Q: What does RPBE on r2SCAN+rVV10 geometries give for one Ca atom on free-standing monolayer 1H-MoSe2 with one Mo vacancy (remark: not checked against measurements; leaving the opening costs more)?
A: The penetration barrier through the sheet from the most stable site is 1.97 eV.

Q: What does HSE06+rVV10 on r2SCAN+rVV10 geometries give for In/1H-MoTe2 free-standing monolayer with one Te2 double vacancy, both Te atoms of a column removed (one In atom) (remark: not checked against measurements; the top is a crossing of two electronic states; assumes that the spin changes freely; leaving the opening costs more; at its deepest site the atom has taken the place of one Mo, which it pushed off)?
A: The penetration barrier through the sheet from the most stable site is 1.25 eV.

Task: estimate the r2SCAN+rVV10 result for one C atom on free-standing graphene with a Stone-Wales defect (remark: r2SCAN+rVV10 missed the one such barrier measured; bonds of the sheet break open; only between two bound sites, not for getting free; leaving the opening costs more; changing places with one of the sheet's atoms may be far easier).
Answer: barrier to pass through the sheet from its deepest site 3.19 eV

Q: What does HSE06+rVV10 on r2SCAN+rVV10 geometries give for single Sr atom on freestanding pristine monolayer SnS2 in the 1T phase (remark: not checked against measurements; at its deepest site an atom of Sn is displaced; a lower state that displaces an atom of the sheet isn't counted)?
A: The penetration barrier through the sheet from the most stable site is 2.36 eV.

Q: What does rev-vdW-DF2 on r2SCAN+rVV10 geometries give for one Y atom on suspended single-layer 1H-MoSe2 with one O substituting for Se on the upper side (remark: not checked against measurements; assumes that the spin changes freely)?
A: The penetration barrier through the sheet from the most stable site is 2.73 eV.

Task: estimate the HSE06+rVV10 on r2SCAN+rVV10 geometries result for single Au atom on freestanding pristine monolayer ZrS2 in the 1T phase (remark: not checked against measurements).
Answer: penetration barrier through the sheet from the most stable site 2.20 eV

Q: What does rev-vdW-DF2 on r2SCAN+rVV10 geometries give for one Ag atom on free-standing pristine monolayer 1H-MoS2, at 2% biaxial tension (remark: not checked against measurements)?
A: The penetration barrier through the sheet from the most stable site is 4.82 eV.

Q: What does HSE06+rVV10 on r2SCAN+rVV10 geometries give for lone niobium atom on a free-standing one-layer h-BN membrane with a 21.8° pentagon/heptagon tilt grain boundary of the N-N bonded type (remark: not checked against measurements; the highest hop lies on one face, not in the crossing)?
A: The penetration barrier through the sheet from the most stable site is 3.15 eV.

Q: What does HSE06+rVV10 on r2SCAN+rVV10 geometries give for one Ta atom on free-standing pristine monolayer WSe2 in the 1H phase, under 4% biaxial tension (remark: not checked against measurements; may not be converged)?
A: The penetration barrier through the sheet from the most stable site is 5.10 eV.